When monoclinic intermetallic Mg3Ir4Al7 (space group C2/m) is calculated with DFT-r2SCAN, the density of states at the Fermi energy including spin-orbit interaction is 0.31 per eV per atom and the atomization energy per atom with SOC is 4.64 eV per atom.
When Tb(NO3)3 (space group P21/c) is calculated with r²SCAN+rVV10, the electron effective mass parallel to the layers is 2.8 m₀, the density-of-states mass of conduction electrons is 3.4 m₀, the effective density of states at the conduction band edge at 300 K is 1.6e+20 cm^-3, the energy difference between the first and second conduction bands is 0.06 eV, the valence-band hole effective mass is 14 m₀ and the intralayer hole effective mass is 10 m₀.
When Rb2PbZnO4 (space group I-4) is calculated with DFT-HSE06, the calculated energy band gap is 2.27 eV.
We ran DFT-r2SCAN on monoclinic Y2Ti4O11 (yttrium titanium oxide) (space group C2/c) and found that its bulk modulus is 147 GPa.